Computed values

Zr2Ni2In in Cmmm, (110) surface, 11.3 Å film by r²SCAN => mean NN distance 2.546 Å, separation of the film's two opposite outermost atomic planes 9.820 Å, smallest interatomic separation 2.435 Å